{"compound": "VMnGa5", "space_group": "P4/mbm", "method": "DFT-r2SCAN", "highest magnetic moment on any atom [Bohr magnetons]": 3.46, "net magnetization [T]": 0.00, "magnitude of the spin polarization at the Fermi level [%]": 0.00}
{"compound": "Ga2Ni6Gd3", "space_group": "Im-3m, cubic", "method": "DFT-r2SCAN", "G-modulus [GPa]": 55, "Young's modulus of elasticity [GPa]": 141}
{"compound": "(100) InRh4As3 surface", "space_group": "Imm2, orthorhombic", "method": "DFT-r2SCAN", "surface formation energy [J m-2]": 1.28}
{"compound": "(101) VTiP surface", "space_group": "Pnma, orthorhombic", "method": "r2SCAN+rVV10", "surface formation energy [J m-2]": 2.69}